Calculated properties

CH3CH2I* → C2H5* + I* on Ru(0001) precovered with 1.3 dmbd nm⁻², 1.59 nm² cell, dmbd: 2,3-dimethylbutadiene | r²SCAN+rVV10//rev-vdW-DF2 (remark: not checked against measurements) | reaction energy with each species adsorbed separately: -1.70 eV
Ti2CN (I41/amd), Sc migration by the vacancy mechanism, an ordered alloy, on Ti's site, paired with a vacancy of Ti | r2SCAN (remark: not checked against measurements) | impurity–vacancy binding energy (positive if attractive): 0.00 eV
V_O in a-In-Zn-O (In:Zn = 1:1), realization no. 2 of the 162-atom cell | HISS + transition-state theory with r²SCAN prefactors (remark: a learned potential made the glass; not checked against measurements) | log₁₀(D / cm² s⁻¹) at 100 °C for E_F = E_CBM, including trapping at q = 0: -23.9
Si(111) with a full monolayer of OH groups in on-top sites, band of the Si-O stretch of OH bonded to Si (4 modes per cell) at the reacting site after the step O-H* + MoO2Cl2 → O-MoO2Cl* + HCl, computational cell 1.2 nm² in area | PBEsol (remark: an idealized termination; the product may have lower forms) | mean bond distance of the stretching bonds: 1.669 Å
amorphous Al2O3 with 7.2 OH per nm², Hf atom (in a molecule with no bond to the surface; bonded to 12 C) of intact adsorbed HfCp2Me2, coverage 0.90 per nm² | r²SCAN+rVV10 (remark: one small patch, and a learned potential made the glass; the surface is metastable, as it has a lower form) | d_min(Hf–C): 2.24 Å | longest Hf-C bond distance: 2.55 Å | vertical distance above the highest heavy atom of the adsorbate-free surface: 1.9 Å
SiMe2(NMe2)2 adsorbed on bare β-Si3N4(0001), molecularly adsorbed at 0.67 per nm² | rev-vdW-DF2//r²SCAN+rVV10 (remark: not checked against measurements; the surface is metastable, as it has a lower form; at best metastable, as a reacted form is lower in r2SCAN+rVV10) | adsorption energy (negative if bound): -3.29 eV
reactant complex of the gas-phase protolysis SiH(N(CH3)2)3 + HCl → SiCl(N(CH3)2)3 + H2, in the singlet electronic state | ωB97X-D3(BJ) | ΔS with respect to the free reactants at 298 K and 1 bar: -134.4 J/(mol K) | additional inter-reactant N–H bond distance: 1.60 Å | bond order (Mayer) of the additional N···H bonding interaction between the reactants: 0.14 | Hirshfeld charge of the first reactant fragment: 0.16 e
Si vacancy near the SiO2/4H-SiC(1-100) interface, 0.2 Å deep in the 4H-SiC at interface 2, bonded to 3 C atoms and 1 O atoms | HSE06 (remark: one site in one model; the defect moves or rebonds away from this site; this method missed its lab check) | A_iso(29Si) of the atom with the highest spin population, q = +1: -415.8 MHz
pristine monoclinic HfO2(001), F atom (bonded to 2 Hf of the surface; F-surface Hf 2.11 to 2.12 Å) of reacted hexafluorobutadiene (split into C4F4 (on Hf and O) and 2 × F (on Hf)), at a coverage of 0.95/nm² | r²SCAN+rVV10 (remark: the surface is metastable, as it has a lower form; other products may be lower) | vertical distance above the highest heavy atom of the adsorbate-free surface: 0.1 Å
amorphous oxide of In and Zn in the atomic ratio 1:3, O atom (bonded to 4 Zn; 3.78 Å from the defect) at an O vacancy with one H 4.1 Å away (charge -1; as H on metal; the missing O was bonded to 1 In and 3 Zn; the metals nearest to the vacant site are In at 1.4 Å, Zn at 1.8 Å, Zn at 2.1 Å, Zn at 2.7 Å and Zn at 3.3 Å) | HSE06 on r²SCAN geometries (remark: such values missed their lab check; a learned potential made the glass; it may ionize in a larger cell; metals trap two of the electrons, and in HSE06 such forms are almost never as stable as charge +1) | ¹⁷O quadrupolar coupling constant C_Q: 3.42 MHz
AlSc (Pm-3m, no. 221), vacancy-mediated Bi diffusion, starting from Bi_Sc + V_Sc, lowest-energy pair with Bi moved to the Al site | RPBE on r²SCAN geometries (remark: not checked against measurements; may not be converged with the cell's size; the host rearranges differently round the pair and the lone vacancy) | impurity–vacancy binding energy (positive if attractive): 0.51 eV
monoclinic (P21/c) Hf0.5Zr0.5O2 with Ga on 6.25% of the cation sites and P on 6.25% of the cation sites, stress-free, one quasi-random Hf14Zr14Ga2P2O64 cell | r²SCAN+rVV10 | monoclinic angle: 98.2 deg | crystal volume per cation-sublattice site: 34.63 Å³
SZn (F-43m, no. 216), P_S substitutional defect at a 30° Shockley partial with Zn core, Burgers vector 1/6⟨112⟩, line along ⟨110⟩, glide plane (111), core structure: glide set, unreconstructed, one defect per 15.2 Å of line | r2SCAN | P nearest-neighbour distance at the dislocation core (q = -1): 2.22 Å | q_Löwdin(P) at the dislocation core, defect charge q = -1: -1.48 e | distance r from the core center, most stable site, charge state -1: 2.1 Å | percentage excess in Voronoi volume, in the pristine core, at its preferred site in charge state -1: 3.5 %
interstitial oxygen in amorphous indium zinc oxide (In:Zn = 5:1), where, in charge state 0, a peroxide bond joins an O with 2.13 and 2.21 Å bonds to In and an O with 2.14, 2.33 and 2.63 Å bonds to In | HSE06 (relaxed in HSE06) (remark: a learned potential made the glass; not checked against measurements, and a related check on crystals missed; one site in one model; includes a lasting rearrangement of the glass) | charge-state transition level (0/-1) under the CBM: -0.07 eV
Al3Sc (Pm-3m), free-standing 3.07 nm thick (111) film, 13 atomic layers, with 3.5 O atoms/nm² adsorbed in an ordered layer on the top face | r2SCAN (remark: not checked against measurements) | adsorption energy per O atom relative to ½ O2 (negative = bound, no ZPE): -4.84 eV
rhombohedral perovskite AlLaO3, N-Si pair (N_O–Si_Al), charge 0, atom: N with 1 Si at 1.79 Å, 1 Al at 1.95 Å and 4 La at 2.52 to 2.77 Å, part of the defect | PBEsol ΔSCF on r²SCAN geometries (remark: such values missed their lab check) | N 1s core-level shift with respect to N_O in the -1 charge state: 0.52 eV